DFT results

According to r²SCAN, ordered InP₀.₂As₀.₈ (space group No. 8) (remark: doubtful: the gap is so narrow that the bands may be inverted) has an electron effective mass m* of 0.02 mₑ.
At the PBE level, ordered RbTa₀.₅Nb₀.₅O₃ (space group No. 123) (remark: doubtful) shows an electron effective mass m* of 0.41 mₑ.
At the PBEsol level, Ta2O5 (space group Cm) (+2.25% shear strain between [001] and [010]) shows an electron effective mass m* of 2.45 mₑ.
According to LDA, zinc-blende CdTe (space group F-43m) has an electron effective mass m* of 0.05 mₑ. In the lab, it shows an electron mass of 0.11 m_e (298 K).
At the PBEsol level, InGaAl₄N₆ (space group No. 156) (at 5 GPa) shows an electron effective mass m* of 0.32 mₑ.
At the PBEsol level, ordered Sn₀.₂₅Si₀.₇₅O₂ (space group No. 156) (on the lattice of GeSi3O8) shows an electron effective mass m* of 0.78 mₑ.
According to PBE, ilmenite-type MgSnO3 (space group R-3) has an electron effective mass m* of 0.29 mₑ.
According to r²SCAN, cubic potassium hexachlorotellurate(IV) (at 2 GPa) has an electron effective mass m* of 0.48 mₑ.
According to LDA, cubic lead hafnium oxide has an electron effective mass m* of 0.26 mₑ.
At the PBEsol level, silicon(IV) oxide (space group No. 40) (-2% biaxial strain in the (100) plane) shows an electron effective mass m* of 0.55 mₑ. As measured, SiO2 (amorphous) has an electron mass of 0.5 m_e (film, tunnelling effective mass, thermally grown thin oxide, Fowler-Nordheim tunnelling).
At the r2SCAN+rVV10 level, Mg2YNbO6 (space group Cc) (remark: doubtful) shows an electron effective mass m* of 4.49 mₑ.
At the rev-vdW-DF2 level, macedonite (lead titanium oxide) (remark: doubtful) shows an electron effective mass m* of 0.82 mₑ.
At the r²SCAN level, lithium tetrathiophosphate (space group No. 121) shows an electron effective mass m* of 1.14 mₑ.
According to PBEsol, ordered Ga₀.₁₂₅Al₀.₈₇₅N (space group No. 8) has an electron effective mass m* of 0.29 mₑ.
At the PBEsol level, Ga₂AlN₃ (space group No. 156) shows an electron effective mass m* of 0.20 mₑ.
At the PBE level, CsCdF2I (space group Pmmm) (on the lattice of CsPbF2I) shows an electron effective mass m* of 0.39 mₑ.
According to LDA, AsPN₂Cl₄ (space group No. 8) has an electron effective mass m* of 3.01 mₑ.
According to PBEsol, Bi2InGaO6 (space group P-6m2) has an electron effective mass m* of 0.38 mₑ.
At the rev-vdW-DF2 level, KLiTe (space group No. 129) shows an electron effective mass m* of 0.21 mₑ.
According to rSCAN, KRbCd2F6 (space group Fm-3m) has an electron effective mass m* of 0.46 mₑ.
According to PBEsol, InGaAlAs₃ (space group No. 25) (+0.75% uniaxial strain along [001]) has an electron effective mass m* of 0.04 mₑ.
At the mBJ level, ordered PbZr₀.₅Ti₀.₅O₃ (space group No. 123) (at 12 GPa) (remark: doubtful) shows an electron effective mass m* of 0.97 mₑ.
According to PBEsol, ordered In₀.₂Ga₀.₈P (space group No. 160) (remark: doubtful: the result may have an error that comes from the set-up or the analysis) has an electron effective mass m* of 0.13 mₑ.
At the PBE level, LaYAl₂O₆ (space group No. 155) shows an electron effective mass m* of 1.31 mₑ.
According to PBE+D3(BJ), silver aluminum disulfide (space group No. 156) has an electron effective mass m* of 0.20 mₑ.
At the PBE+D3(BJ) level, Y₂Se₂HI (space group No. 25) (remark: doubtful: the gap is so narrow that the bands may be inverted) shows an electron effective mass m* of 0.35 mₑ.
According to GLLB-SC, hexagonal InGaO₃ (space group No. 194) (-3% biaxial strain in the (11-20) plane) has an electron effective mass m* of 0.28 mₑ.
At the WC level, ordered Mg₀.₅Zn₀.₅Se (space group No. 31) shows an electron effective mass m* of 0.14 mₑ.
According to optB88-vdW, ScBa2TaO6 (space group Pmm2) has an electron effective mass m* of 0.48 mₑ.
According to PBEsol, ordered Mg₀.₅Hg₀.₂₅Zn₀.₂₅S (space group No. 8) has an electron effective mass m* of 0.39 mₑ.
According to PBEsol, 27R-carborundum has an electron effective mass m* of 0.39 mₑ. Experimentally, SiC (phase not stated) has an electron mass of 0.6 m_e (mean value).
According to PBE, Pb₂HfSnO₆ (space group No. 123) has an electron effective mass m* of 0.31 mₑ.